First-principles data

Calculations on the (100) surface of Mn(H2PO4)2·2H2O (space group P21/c) (ending in 2 H (out of H2O) over half a plane of O, H, O (out of H2O) and HO2, from the bulk band edges) with r2SCAN+U+rVV10 yield an electron affinity (EA) of 1.26 eV.
With r2SCAN+rVV10 with HSE06 band edges, we obtain for a cesium-on-sodium antisite defect (CsNa) in double perovskite Cs2NaErCl6 (remark: further charges may be stable) a ZPL (e⁻ capture at q = +1) of 4.93 eV, a relaxation energy for electron capture in charge state +1 of 1.62 eV, an average phonon energy ⟨ħω⟩ for electron trapping at a defect of charge +1 of 32 meV, a lower-bound Huang-Rhys factor for capture of an electron by the defect with charge +1 of 50.1, a classical energy barrier to non-radiative electron capture by the defect in charge state +1 of 1.69 eV and an emission maximum assuming radiative electron capture by a center of charge +1 of 3.31 eV.
With r2SCAN with HSE06 band edges, we obtain for interstitial O in Ca2B6O11 (space group P21/c) (remark: further charges may be stable) a ZPL (e⁻ capture at q = -1) of 3.93 eV, a relaxation energy for electron capture in charge state -1 of 1.96 eV, an average phonon energy ⟨ħω⟩ for electron trapping at a defect of charge -1 of 90 meV, a classical energy barrier to non-radiative electron capture by the defect in charge state -1 of 0.49 eV, an emission maximum assuming radiative electron capture by a center of charge -1 of 1.97 eV and a FWHM at 300 K of the luminescence from electron capture by a centre of charge -1 of 1.02 eV.
Calculations on the (10-1) surface of Y2Bi2O7 (space group P21) (ending in O over Bi) with r2SCAN yield a surface relaxation Δz of the outer O atoms (relative to the slab center, outward positive) of -0.15 Å.
With r2SCAN with HSE06 band edges, we obtain for interstitial H in Zn3TeS2 (space group Cc) a (+/−) defect level above the top of the valence band of 1.48 eV and a (+/−) defect level below the bottom of the conduction band of 1.10 eV.
Calculations on the hexagonal LiBeSb (11-20) surface (space group P6_3mc, no. 186) (outermost layer LiBeSb, subsurface LiBeSb) with r2SCAN yield an E_surf of 0.69 J/m².
Calculations on the orthorhombic Sr4AgZn3 (0 0 1) surface (space group Pmm2, no. 25) (outermost layer Sr, subsurface Zn, Zn, Sr, Sr and Ag) with r2SCAN yield a work function φ of 2.40 eV.
With r2SCAN+U, we obtain for the triclinic CaCrP2O7 (1 0 1) surface (space group P-1, no. 2) (outermost layer 2 O, subsurface Cr) an occupied surface-state energy relative to the VBM of 0.55 eV, an empty surface state depth below E_C of 0.87 eV and a mean in-plane tensile surface stress of 1.7 N/m.
Calculations on a zinc-site vacancy (VZn) in orthorhombic zinc monoarsenide (space group Pbca, no. 61) with r2SCAN with HSE06 band edges (remark: further charges may be stable) yield a (0/−) defect level above the top of the valence band of 0.01 eV, a (0/−) defect level below the bottom of the conduction band of 0.90 eV, a (−/2−) defect level above the top of the valence band of 0.03 eV and a (−/2−) defect level below the bottom of the conduction band of 0.87 eV.
With r2SCAN, we obtain for a configurationally random alloy of ZnxCd1−xS (x = 0.364) (space group F-43m, no. 216) a mean separation between nearest-neighbor zinc and sulfur atoms of 2.36 Å and a mean separation between nearest-neighbor cadmium and sulfur atoms of 2.53 Å.
With r2SCAN+rVV10, we obtain for trigonal Gd2SiCl2 (space group P-3m1, no. 164) a net spin moment of 0.00 Bohr magnetons per atom.
With r2SCAN+rVV10, we obtain for monoclinic Sr6RhPd (space group C2/m, no. 12) an E_exfol of 42.9 meV/Å², an energy cost per atom of exfoliating a layer of 280 meV/atom, a N(E_F) of the monolayer of 0.36 per eV per atom, a monolayer work function of 2.48 eV and a layer thickness between outermost atomic planes of 3.92 Å.
With r2SCAN+rVV10 with HSE06 band edges, we obtain for Sn vacancy in Ba3SnTeS4 (space group Cmcm) (remark: further charges may be stable) a (2+/0) defect level above the top of the valence band of 0.78 eV, a (2+/0) defect level below the bottom of the conduction band of 1.98 eV, a (0/2−) defect level above the top of the valence band of 1.44 eV, a (0/2−) defect level below the bottom of the conduction band of 1.32 eV, a (2−/4−) defect level above the top of the valence band of 1.70 eV and a (2−/4−) defect level below the bottom of the conduction band of 1.06 eV.
Calculations on the tetragonal MgMnGe (1 0 0) surface (space group P4/nmm, no. 129) (outermost layer MgMnGe, subsurface MgMnGe) with r2SCAN yield a work function φ of 3.99 eV.
With r2SCAN, we obtain for a neutral copper-site vacancy (VCu) in alpha-BaCu2Se2 (Wyckoff position 4c at (0.08, 0.25, 0.46), Cu-rich limit) a defect formation enthalpy ΔH_f of -0.30 eV.
Calculations on the tetragonal CaIn (1 0 1) surface (space group I4/mmm, no. 139) (outermost layer 2 In, subsurface Ca) with r2SCAN yield an E_surf of 0.76 J/m².
Calculations on the (10-1) surface of Mg5CdS6 (space group C2/m) (ending in Mg5CdS6 over Mg5CdS6, from the bulk band edges) with HSE06 yield an ionization potential of 5.69 eV.
Calculations on the monoclinic RbAg3Te2 (0 0 1) surface (space group C2/m, no. 12) (outermost layer Rb, subsurface Te, from the bulk band edges) with r2SCAN+rVV10 yield an ionization potential of 2.68 eV.
Calculations on the tetragonal LaAl4 (1 1 2) surface (space group I4/mmm, no. 139) (outermost layer Al, subsurface LaAl2) with r2SCAN yield a mean in-plane tensile surface stress of 2.3 N/m.
With r2SCAN+rVV10 with HSE06 band edges, we obtain for titanium at the niobium position (TiNb) in cubic Au3NbTe4 (space group P-43m, no. 215) (under the most favorable growth conditions for the defect) a formation energy in the 0 charge state with the Fermi level at the valence band maximum of 0.72 eV and a formation energy in the -1 charge state with the Fermi level at the valence band maximum of 0.77 eV.
Calculations on the monoclinic Cu2MgSiSe2S2 (3 0 -1) surface (space group C2, no. 5) (outermost layer CuSeS, subsurface MgSi, from the bulk band edges) with HSE06 yield an electron affinity (EA) of 3.64 eV.
With r2SCAN, we obtain for orthorhombic Mg3WN4 (space group Pmn2_1, no. 31) a formation energy of -1.08 eV per atom.
With HSE06, we obtain for the monoclinic CsCu2Sc3Te6 (7 1 0) surface (space group C2/m, no. 12) (outermost layer CuTe, subsurface CsSc3Te4, from the bulk band edges) an ionization potential of 4.65 eV.
Calculations on bromine at the selenium position (BrSe) in triclinic TeSe (space group P1, no. 1) (Wyckoff position 1a (0.5, 0.23, 0.68)) with r2SCAN+rVV10 with HSE06 band edges (remark: further charges may be stable) yield a zero-phonon line energy E_ZPL for capture of a hole by the defect with charge 0 of 0.73 eV, a relaxation energy for hole capture in charge state 0 of 0.35 eV, a mean phonon energy E_ph for capture of a hole by the 0 charge state of 10 meV, a lower-bound Huang-Rhys factor for capture of a hole by the defect with charge 0 of 36.1, a classical hole capture barrier from the configuration coordinate diagram (initial charge 0) of 0.10 eV and a PL band maximum ħω_max for radiative capture of a VBM hole in charge state 0 of 0.38 eV.
With r2SCAN with HSE06 band edges, we obtain for a samarium-site vacancy (VSm) in monoclinic K3Sm(PO4)2 (space group P2_1/m, no. 11) (remark: further charges may be stable; By its imaginary polar vibration the perfect crystal would distort at 0 K, and these numbers are for the undistorted form) an unpaired electron count excluding 4f shells at charge -2 of 1 and an unpaired electron count excluding 4f shells at charge -3 of 0.00.
With HSE06, we obtain for F vacancy in cubic BaF2 (space group Fm-3m) a (+/0) defect level above the top of the valence band of 7.04 eV, a (+/0) defect level below the bottom of the conduction band of 1.72 eV, a (0/−) defect level above the top of the valence band of 8.36 eV and a (0/−) defect level below the bottom of the conduction band of 0.40 eV.
With HSE06, we obtain for magnesium at the lutetium position (MgLu) in monoclinic fergusonite lutetium orthoniobate a (3+/2+) defect level above the top of the valence band of 0.44 eV and a (3+/2+) defect level below the bottom of the conduction band of 4.79 eV.
Calculations on hydrogen in an interstitial position (H_i) in tetragonal AgBSe2 (space group I-42d, no. 122) with r2SCAN with HSE06 band edges yield a ZPL (e⁻ capture at q = +1) of 1.55 eV and a relaxation energy for electron capture in charge state +1 of 1.73 eV.
With HSE06, we obtain for the orthorhombic Pr(HPO3)(H2PO2)·2H2O (0 1 0) surface (space group P2_12_12_1, no. 19) (outermost layer HO, subsurface H, from the bulk band edges) (remark: 4f levels left out) an ionization potential of 8.11 eV.
Calculations on the (11-20) surface of Mg5Te4Se (space group P3m1) (ending in Mg5Te4Se over Mg5Te4Se) with r2SCAN+rVV10 yield a surface relaxation Δz of the outer Se atoms (relative to the slab center, outward positive) of -0.37 Å.
With r2SCAN+rVV10, we obtain for PaCl3 (space group Cmcm) an ionisation energy of the monolayer of 4.40 eV, an electron affinity E_EA of the free-standing monolayer of 3.84 eV, a layer thickness between outermost atomic planes of 4.45 Å, a repeat distance per layer in the bulk of 7.09 Å and a minimum interlayer atom–atom distance of 3.40 Å.
Calculations on the vacancy–vacancy complex (VO–VO) in monoclinic hafnium zirconate (space group Pc, no. 7) (compositionally ordered alloy) with HSE06 yield a defect magnetic moment μ in the q = +4 state of 0 Bohr magnetons, a defect magnetic moment μ in the q = +2 state of 0 Bohr magnetons, a defect magnetic moment μ in the q = +1 state of 1 Bohr magnetons, a defect magnetic moment μ in the q = 0 state of 0 Bohr magnetons, a defect magnetic moment μ in the q = -2 state of 0 Bohr magnetons and a defect magnetic moment μ in the q = -4 state of 0 Bohr magnetons.